crystal & space group & system & functional & remark & result \\
\hline
cubic Sc2O3 & #206 & phosphorus interstitial, with the pure elements as reservoirs & HSE06 & a lower state may be missing; an unsure finite-size correction; not checked against measurements & E_form at the VBM (q = +5) -10.46 eV \\
surface ring cyclo[CH(SiH2)CHCHCHCH] on Si-terminated IrSi(011) (in the setting with b < a < c) & - & - & RPBE//rev-vdW-DF2 & the same calculation in rev-vdW-DF2 missed its lab check & ΔE_form with SiH4, CH4 and H2 gases as the energy reference 5.45 eV \\
aqueous cleavage of the Si-O bond of Si(CH3)2-O in the ring Si(CH3)2O(SiH2O)2 (a cluster model of a low-k organosilicate) by F⁻ & - & 3 further explicit waters, etchant at 1 mol/L, associative path & r2SCAN-D4/SMD//B3LYP-D4 & this method missed its lab check & Gibbs free energy of the reactant complex relative to the separated reactants at 25 °C 35.3 kJ/mol; first transition-state free energy referenced to the reactants at infinite separation (silicon–fluorine bond formation, 25 °C) 59.6 kJ/mol; Gibbs energy of the addition intermediate at 25 °C measured from the isolated reactants 53.8 kJ/mol; relative free energy of TS2 at 25 °C (Si-O cleavage, separated reactants taken as zero) 62.9 kJ/mol; free energy of the product complex with respect to the isolated reactants at 25 °C 25.5 kJ/mol \\
uncovered (111) face of CoSi2 with a terminal silicon–cobalt–silicon trilayer & - & O atom (bonded to C and Si) of intact adsorbed Si(OEt)4, coverage 0.91 per nm² & RPBE ΔSCF on r2SCAN+rVV10 geometries & its lab check passed, but had no case like this; the hole is probably overscreened in this small cell & Fermi-referenced O 1s XPS binding energy calibrated to a single measured peak 532.38 eV \\
SiC & #216 & in shear on (111) along [11-2], other stresses relaxed & r²SCAN & - & linear-elastic shear modulus 166 GPa \\
(2×2)-O_hcp/Ru(0001) at θ_O = 0.25 & - & surface Ru atom (bonded to H, O and 9 Ru; 1.1 Å below the adsorbate-free surface's top heavy atom; one of 2 alike) beside reacted SiH2Cl2 (split into ClHSi (on O and Ru), H (on Ru) and Cl (on Ru)), coverage 0.99 per nm² & PBEsol ΔSCF on r2SCAN+rVV10 geometries & its lab check passed, but had no case like this; other products may be lower & Fermi-referenced Ru 3d5/2 XPS binding energy calibrated to a single measured peak 280.00 eV; ruthenium 3d5/2 core-electron binding energy shift (ΔCEBE) from the same level in the substrate 0.01 eV \\
clean Mo(110) surface & - & Mo atom (in C5MoO5; bonded to 5 C, and to 2 Mo of the surface) of the adsorbed product of the step Mo(CO)6 → Mo(CO)5* + CO*, coverage 0.89 per nm² & r2SCAN on r2SCAN+rVV10 geometries & the product may have lower forms & Mo Bader charge (ground state) 1.15 e; Bader charge on Mo in the core-hole state, including the charge of the hole 0.75 e; gain in QTAIM electron population of the adsorbate due to the core hole (exaggerates the charge transfer) 1.04 \\
coincidence interface of Rh(111) with N-terminated WC-type TaN(0001) & - & matched at 16:13 surface cells, rotated by 13.9°, TaN strained by 1.5% and 1.5% & PBEsol & not checked against measurements; an idealized interface & work of separation on the Rh side of the interface, with the Rh interfacial layer left behind 4.81 J/m2 \\
the gas-phase dissociation InH(OH2)⁺ → In(OH2)⁺ + H & - & - & ωB97M-V//ωB97X-D3(BJ) & not checked against measurements & dissociation energy (T = 0 K) 0.44 eV \\
(111) slab in vacuum with 5 cation layers cleaved from bulk cubic HfO2 (space group P-43m) & - & with 2 × (O replaced by NH) on each face per 44 Å² cell & one-shot HSE06 on r2SCAN+rVV10 orbitals and geometries & not checked against measurements; the film left that phase as it relaxed, and what it became depends on the search; the bare film was held to its symmetry & E_sub per O replaced by NH (referenced to the clean slab, NH3 consumed, H2O formed, negative if favored) 0.745 eV \\
BaIr2Si2 (barium iridium silicide) & #14 & r2SCAN structure, axes b < c < a & HSE06 + Boltzmann transport with a constant mean free path & the same calculation in r2SCAN missed its lab check; so anisotropic that a polycrystal's value can lie far from the mean & ordinary Hall effect (OHE) coefficient averaged over orientations at 295 K (weak field, negative for electrons) 3.68 ×10⁻¹⁰ m³/C \\
aqueous conversion of [Ba(C2H3O2)(H2O)7]⁺ (distorted dodecahedral, singlet, ligand bound by 1 carboxyl O) to [Ba(C2H3O2)(H2O)8]⁺ (capped square antiprismatic, singlet, ligand bound by 1 carboxyl O) & - & balanced by liquid water; ligand, in any protonation state: acetate & PBE0-D3(BJ)/SMD//B3LYP-D4 with no outer waters & not checked against measurements & standard Gibbs energy change (ΔG°, 25 °C) 11.3 kJ/mol \\